First-principles data

Calculations on Mg replacing Na (site 1 of 2) in Na1 Se2 (I-42d) (1/16 substitution) with DFT-r2SCAN yield a lattice constant a of 10.25 Å, a lattice constant c of 12.06 Å and a change in volume per atom of -0.904 %.
Calculations on a neutral Rh-on-Cu antisite in CuRhF6 (R-3) (32-atom cell) with AM05 yield a calculated widest gap near the Fermi level of 0.523 eV and a calculated gap between filled and empty levels of 0.000 eV.
With WC, we obtain for Mg3HgSe4 (P-43m) an energy of formation of -1.0 eV per atom.
With r2SCAN+rVV10, we obtain for Mn replacing Cr in Cr1 F5 (Pbcm) (1/4 substitution) a net spin moment of the cell of 5 μB and a largest spin moment on one atom of 1.895 μB.